First-principles data

Crystal, Symmetry, System, Method, Remark, Substitution energy E_sub [eV]
HfSnGe2O8, C2/m, "N substituting for O (next to 1 Ge, 1 Hf and 1 Sn), 1 in 24", r2SCAN, -, 4.84
6R-TaSe₂, R3m, "antimony-on-selenium substitution (Sb_{Se}) (site 2 of 4), substitution level 1/16", r2SCAN+rVV10, -, 2.29
YUO4, I41/amd, "Pa substituting for U, 1 in 4", HSE06, "doubtful: the cells may differ in a second way, such as a distortion that only some of them made, so their differences needn't come from the stated change", -2.12
ordered Sn₀.₅Ge₀.₅, R3̄m, "aluminum-on-tin substitution (Al_{Sn}) (next to 4 Ge), substitution level 1/16", MS1, doubtful: it includes the strain energy of another functional's geometry, -0.35
AgCu2TiS4, I-42m, "Cl substituting for S, 1 in 16", optPBE-vdW, doubtful: it includes the strain energy of another functional's geometry, -1.08
NbAu2, P6/mmm, "Mg substituting for Au, 1 in 18", r2SCAN, -, -0.01
CaMgSn, P4/nmm, "Bi substituting for Sn, 1 in 8", r2SCAN, -, 0.03
GaInNb₄B₂, P6̄m2, "zinc-on-gallium substitution (Zn_{Ga}), substitution level 1/4", HSE06, -, 0.94
Y₅Ge₃, Fmmm, "indium-on-germanium substitution (In_{Ge}) (9-fold site), substitution level 1/12", r2SCAN, -, 1.17
Cu₄Ni₄Ca₃, I4̄2m, "iron-on-copper substitution (Fe_{Cu}), substitution level 1/12", OFR2, doubtful: it includes the strain energy of another functional's geometry, 0.16
LaLuCu2O2Se2, P4mm, "P substituting for O, 1 in 8", PBEsol, -, 7.57
monoclinic Pt₃Si, -, "nickel-on-platinum substitution (Ni_{Pt}) (site 1 of 3), substitution level 1/24", PBEsol, -, 0.12
VNb₂TaN₄, P6̄m2, "chromium-on-vanadium substitution (Cr_{V}), substitution level 1/4", r2SCAN+rVV10, -, 1.96
RuPt, C2/m, "Pd substituting for Pt, 1 in 18", r2SCAN, -, 0.07
In₂ZnSr₂, C2/m, "lithium-on-zinc substitution (Li_{Zn}), substitution level 1/6", MACE-MPA-0 (machine-learned potential), -, 0.18
Ga₃In₃N₂As₄, Cm, "phosphorus-on-nitrogen substitution (P_{N}), substitution level 1/6", PBEsol, -, -0.59